Simulation summary

Ga1 In5 N6 (P2/m)
functional: DFT-PBEsol
lowest zone-center optical phonon frequency (negative if imaginary): -28.25 1/cm